{"compound": "trigonal Sb4PSe7", "space_group": "P-3m1", "system": "wavelength: 550, thickness: 10", "method": "DFT-r2SCAN", "b*": 1, "chroma": 3, "integrated solar absorptance A_sol of an optically flat surface [%]": 37, "visible light transmittance of a film 10 nm thick [%]": 9, "width of the hyperbolic energy window [eV]": 0.00, "polarization contrast in reflectance at 550 nm [points]": 0}
{"compound": "tetragonal Y4Pd3Al16", "space_group": "P4/mmm", "system": "wavelength: 633, thickness: 10", "method": "DFT-PBEsol", "b*": -1, "chroma": 1, "integrated solar absorptance A_sol of an optically flat surface [%]": 40, "visible light transmittance of a film 10 nm thick [%]": 15, "width of the hyperbolic energy window [eV]": 0.00, "polarization contrast in reflectance at 633 nm [points]": 5}
{"compound": "orthorhombic Sr3Pd2Au3", "space_group": "Cmcm", "system": "wavelength: 633, thickness: 10", "method": "DFT-PBEsol", "b*": 3, "chroma": 3, "integrated solar absorptance A_sol of an optically flat surface [%]": 47, "visible light transmittance of a film 10 nm thick [%]": 37, "width of the hyperbolic energy window [eV]": 0.00, "polarization contrast in reflectance at 633 nm [points]": 2}
{"compound": "Fe7Co", "space_group": "Im-3m", "system": "wavelength: 633, thickness: 10", "method": "DFT-r2SCAN", "b*": 0.0, "chroma": 1, "integrated solar absorptance A_sol of an optically flat surface [%]": 39, "visible light transmittance of a film 10 nm thick [%]": 24, "width of the hyperbolic energy window [eV]": 0.00, "polarization contrast in reflectance at 633 nm [points]": 0}
{"compound": "tetragonal Ni6GaAs", "space_group": "P4/mmm", "system": "wavelength: 1240, thickness: 10", "method": "DFT-r2SCAN", "b*": 7, "chroma": 7, "integrated solar absorptance A_sol of an optically flat surface [%]": 34, "visible light transmittance of a film 10 nm thick [%]": 20, "width of the hyperbolic energy window [eV]": 0.00, "polarization contrast in reflectance at 1240 nm [points]": 1}
{"compound": "tetragonal YAu2Si2", "space_group": "I4/mmm", "system": "wavelength: 633, thickness: 10", "method": "DFT-PBEsol", "b*": -1, "chroma": 1, "integrated solar absorptance A_sol of an optically flat surface [%]": 43, "visible light transmittance of a film 10 nm thick [%]": 22, "width of the hyperbolic energy window [eV]": 0.00, "polarization contrast in reflectance at 633 nm [points]": 2}
{"compound": "orthorhombic La5Sn2Bi2", "space_group": "Cmce", "system": "wavelength: 633, thickness: 10", "method": "DFT-PBEsol", "b*": 3, "chroma": 3, "integrated solar absorptance A_sol of an optically flat surface [%]": 54, "visible light transmittance of a film 10 nm thick [%]": 28, "width of the hyperbolic energy window [eV]": 0.00, "polarization contrast in reflectance at 633 nm [points]": 1}
{"compound": "δ-AuSn", "space_group": "P6_3/mmc", "system": "wavelength: 1550, thickness: 10", "method": "DFT-r2SCAN", "b*": 4, "chroma": 5, "integrated solar absorptance A_sol of an optically flat surface [%]": 23, "visible light transmittance of a film 10 nm thick [%]": 16, "width of the hyperbolic energy window [eV]": 0.00, "polarization contrast in reflectance at 1550 nm [points]": 0}
{"compound": "Hf3AlC2 MAX phase", "system": "wavelength: 580, thickness: 10", "method": "DFT-r2SCAN", "b*": 1, "chroma": 1, "integrated solar absorptance A_sol of an optically flat surface [%]": 49, "visible light transmittance of a film 10 nm thick [%]": 28, "width of the hyperbolic energy window [eV]": 0.00, "polarization contrast in reflectance at 580 nm [points]": 14}
{"compound": "trigonal Y3Bi2Te", "space_group": "P-3m1", "system": "wavelength: 1340, thickness: 10", "method": "r²SCAN+rVV10", "b*": 0.0, "chroma": 3, "integrated solar absorptance A_sol of an optically flat surface [%]": 61, "visible light transmittance of a film 10 nm thick [%]": 36, "width of the hyperbolic energy window [eV]": 0.00, "polarization contrast in reflectance at 1340 nm [points]": 20}
{"compound": "monoclinic Y2CoSi2", "space_group": "C2/m", "system": "wavelength: 1064, thickness: 10", "method": "DFT-PBEsol", "b*": 4, "chroma": 4, "integrated solar absorptance A_sol of an optically flat surface [%]": 50, "visible light transmittance of a film 10 nm thick [%]": 28, "width of the hyperbolic energy window [eV]": 0.00, "polarization contrast in reflectance at 1064 nm [points]": 9}
{"compound": "hexagonal ScTe (scandium monotelluride)", "space_group": "P6_3/mmc", "system": "wavelength: 555, thickness: 200", "method": "DFT-PBEsol", "b*": 1, "chroma": 9, "integrated solar absorptance A_sol of an optically flat surface [%]": 51, "visible light transmittance of a film 200 nm thick [%]": 0.00, "width of the hyperbolic energy window [eV]": 0.00, "polarization contrast in reflectance at 555 nm [points]": 7}
{"compound": "hexagonal HfTaNi6", "space_group": "P-6m2", "system": "wavelength: 1240, thickness: 10", "method": "DFT-r2SCAN", "b*": -4, "chroma": 4, "integrated solar absorptance A_sol of an optically flat surface [%]": 41, "visible light transmittance of a film 10 nm thick [%]": 12, "width of the hyperbolic energy window [eV]": 0.11, "polarization contrast in reflectance at 1240 nm [points]": 9}
{"compound": "tetragonal Ti3BiTe", "space_group": "P4/nmm", "system": "wavelength: 633, thickness: 10", "method": "DFT-r2SCAN", "b*": 3, "chroma": 3, "integrated solar absorptance A_sol of an optically flat surface [%]": 51, "visible light transmittance of a film 10 nm thick [%]": 29, "width of the hyperbolic energy window [eV]": 0.00, "polarization contrast in reflectance at 633 nm [points]": 17}
{"compound": "orthorhombic Mg5Ga2 (pentamagnesium digallide)", "space_group": "Ibam", "system": "wavelength: 633, thickness: 10", "method": "DFT-r2SCAN", "b*": -1, "chroma": 1, "integrated solar absorptance A_sol of an optically flat surface [%]": 29, "visible light transmittance of a film 10 nm thick [%]": 10, "width of the hyperbolic energy window [eV]": 0.00, "polarization contrast in reflectance at 633 nm [points]": 3}
{"compound": "C15b YMgNi4", "system": "wavelength: 800, thickness: 10", "method": "DFT-PBEsol", "b*": 10, "chroma": 10, "integrated solar absorptance A_sol of an optically flat surface [%]": 37, "visible light transmittance of a film 10 nm thick [%]": 31, "width of the hyperbolic energy window [eV]": 0.00, "polarization contrast in reflectance at 800 nm [points]": 0}
{"compound": "La8Ge5Te", "space_group": "I-4", "system": "wavelength: 633, thickness: 10", "method": "DFT-PBEsol", "b*": 1, "chroma": 1, "integrated solar absorptance A_sol of an optically flat surface [%]": 49, "visible light transmittance of a film 10 nm thick [%]": 27, "width of the hyperbolic energy window [eV]": 0.00, "polarization contrast in reflectance at 633 nm [points]": 3}
{"compound": "Sc2Mo", "space_group": "I4/mmm", "system": "wavelength: 633, thickness: 10", "method": "DFT-PBEsol", "b*": -4, "chroma": 5, "integrated solar absorptance A_sol of an optically flat surface [%]": 40, "visible light transmittance of a film 10 nm thick [%]": 27, "width of the hyperbolic energy window [eV]": 0.00, "polarization contrast in reflectance at 633 nm [points]": 14}
{"compound": "Nb3Pd", "space_group": "Cmmm", "system": "wavelength: 555, thickness: 200", "method": "DFT-PBEsol", "b*": 5, "chroma": 6, "integrated solar absorptance A_sol of an optically flat surface [%]": 31, "visible light transmittance of a film 200 nm thick [%]": 0.00, "width of the hyperbolic energy window [eV]": 0.00, "polarization contrast in reflectance at 555 nm [points]": 3}
{"compound": "monoclinic CrTi3Te6", "space_group": "C2/m", "system": "wavelength: 633, thickness: 10", "method": "DFT-r2SCAN", "b*": 1, "chroma": 1, "integrated solar absorptance A_sol of an optically flat surface [%]": 59, "visible light transmittance of a film 10 nm thick [%]": 39, "width of the hyperbolic energy window [eV]": 0.00, "polarization contrast in reflectance at 633 nm [points]": 8}
{"compound": "cubic AlNb3N4", "space_group": "Pm-3m", "system": "wavelength: 800, thickness: 10", "method": "DFT-PBEsol", "b*": 15, "chroma": 16, "integrated solar absorptance A_sol of an optically flat surface [%]": 15, "visible light transmittance of a film 10 nm thick [%]": 48, "width of the hyperbolic energy window [eV]": 0.00, "polarization contrast in reflectance at 800 nm [points]": 0}
{"compound": "orthorhombic Hf3C2N", "space_group": "Immm", "system": "wavelength: 555, thickness: 200", "method": "DFT-PBEsol", "b*": -5, "chroma": 5, "integrated solar absorptance A_sol of an optically flat surface [%]": 51, "visible light transmittance of a film 200 nm thick [%]": 0.00, "width of the hyperbolic energy window [eV]": 0.00, "polarization contrast in reflectance at 555 nm [points]": 3}
{"compound": "orthorhombic Sc3Ge4", "space_group": "Cmcm", "system": "wavelength: 633, thickness: 10", "method": "DFT-PBEsol", "b*": -1, "chroma": 1, "integrated solar absorptance A_sol of an optically flat surface [%]": 44, "visible light transmittance of a film 10 nm thick [%]": 22, "width of the hyperbolic energy window [eV]": 0.00, "polarization contrast in reflectance at 633 nm [points]": 6}
{"compound": "Sc2S", "space_group": "Pnma", "system": "wavelength: 633, thickness: 10", "method": "DFT-r2SCAN", "b*": 10, "chroma": 10, "integrated solar absorptance A_sol of an optically flat surface [%]": 50, "visible light transmittance of a film 10 nm thick [%]": 37, "width of the hyperbolic energy window [eV]": 0.00, "polarization contrast in reflectance at 633 nm [points]": 3}